First-principles data

holmium telluride (Ho₂Te₃) (No. 70) / r2SCAN+rVV10 / bulk modulus 37 GPa
LiPd3H4 (Pbam) / r²SCAN / bulk modulus 102 GPa
spinel ZnGa2O4 (Fd-3m) / r²SCAN / bulk modulus 198 GPa [experiment: bulk modulus = 233 GPa (spinel)]
BiZn₄Sb₇O₁₆ (No. 1) / r2SCAN+rVV10 / bulk modulus 41 GPa
sodium bismuth sulfide (NaBi₃S₅) (No. 15) / r2SCAN+rVV10 / bulk modulus 40 GPa
K-Ag-Au compound K₂Ag₂Au (No. 71) / r2SCAN+rVV10 / bulk modulus 32 GPa
Be₂SeS (No. 115) / r2SCAN+rVV10 / bulk modulus 90 GPa
cesium silver sulfide (CsAg₃S₂) (No. 164) / r²SCAN / bulk modulus 13 GPa